Calculated properties

Compound & System & Functional & Remark & Electric field in the film perpendicular to the interfaces (positive in the polarisation direction) [MV/cm] \\
\hline
orthorhombic (Pca2_1) Hf₀.₅Zr₀.₅O₂(111) ferroelectric capacitor with Ru(0001) electrodes at zero bias & 6 cation planes thick, ordered alloy, hcp Ru strained to fit the film, abrupt single-domain model, polarization counted from cubic fluorite, with Y in place of all the outermost cations and 1/2 O removed for each outermost cation at its top interface, polarized away from the top interface & PBEsol on r2SCAN+rVV10 geometries & not checked against measurements & -3.5 \\
short-circuited Pt(111)/wurtzite Al₀.₆₇Sc₀.₃₃N(0001)/Pt(111) capacitor & sharp-interface monodomain model, 6 cation planes, ordered supercell with zigzag minority-cation chains, Pt (fcc, Fm-3m) strained to the film's in-plane cell & PBEsol on r2SCAN+rVV10 geometries & not checked against measurements; the film is so thin that its interfaces distort its middle & 1.6 \\
capacitor at V = 0 (film: wurtzite GaN (0001), both electrodes: TaC (111) with C termination) & 8 cation layers thick, rock-salt TaC strained to match the film, single domain & PBEsol on r2SCAN+rVV10 geometries & not checked against measurements; an interface reacted & 4.4 \\
a shorted capacitor of polar (Pca21) Hf0.5Zr0.5O2 (001) between W(110) electrodes & 8 cation planes thick, ordered alloy, bcc W strained to fit the film, abrupt single-domain model, polarization counted from cubic fluorite, with La in place of all the outermost cations and 1/2 O removed for each outermost cation at its top interface, polarized away from the top interface & r2SCAN+rVV10 & not checked against measurements & -1.9 \\